First-principles data

With DFT-r2SCAN, we obtain for Hf6 In5 Mo1 [Cmmm] a calculated band gap of 0.0 eV.
Calculations on Br8 Cs1 Os1 Rb2 [P-1] with DFT-HSE06 yield a calculated band gap of 0.3 eV.
Calculations on clinopyroxene LiGe2VO6 with DFT-HSE06 yield a calculated band gap of 3.3 eV.
With DFT-HSE06, we obtain for BaPd2PtAs2 [I4/mmm] a calculated band gap of 0.0 eV.
With r²SCAN+rVV10, we obtain for Au1 H1 Rb2 [Cmcm] a calculated band gap of 0.5 eV.
Calculations on ye'elimite (tetracalcium trialuminate sulfate) [I-43m] with DFT-r2SCAN yield a calculated band gap of 5.4 eV.
With DFT-HSE06, we obtain for Ca1 O6 Rh2 Te1 [R3] a calculated band gap of 2.0 eV.
Experiment gives La1 O9 Ta3 (perovskite) a band gap of 3.87 eV. With DFT-HSE06, we obtain for La1 O9 Ta3 [C2/m] a calculated band gap of 3.8 eV.
Calculations on La3 N4 Nb1 [Pmn2_1] with DFT-r2SCAN yield a calculated band gap of 0.0 eV.
Calculations on F6 Ge1 K1 Tl1 [P312] with DFT-r2SCAN yield a calculated band gap of 5.5 eV.
With DFT-HSE06, we obtain for RbAlCl4 [Pnma] a calculated band gap of 6.9 eV.
Calculations on Cl8 In1 Sn2 Ti1 [P-1] with DFT-HSE06 yield a calculated band gap of 2.6 eV.
Calculations on YNi5Al [Pnma] with DFT-r2SCAN yield a calculated band gap of 0.0 eV.
Calculations on Br3 Cl3 K1 Ta1 [R3m] with DFT-HSE06 yield a calculated band gap of 2.9 eV.
With DFT-HSE06, we obtain for K1 O2 Pd1 Rb2 [Pnnm] a calculated band gap of 1.8 eV.
With DFT-HSE06, we obtain for Mg1 O6 Rb2 Te2 [R-3m] a calculated band gap of 5.1 eV.